Simulation summary

PuGe2 (#15), +2.25% uniaxial strain parallel to [001] / GGA-PBEsol (remark: doubtful: the cells may differ in a second way, such as a distortion that only some of them made, so their differences needn't come from the stated change) / density of electronic states g(E) within roughly 0.4 eV on either side of the Fermi level: 2.114 states/eV per atom / strain-induced change in total energy: 0.942 meV per atom / applied uniaxial stress (σ > 0 for tension): 1.324 GPa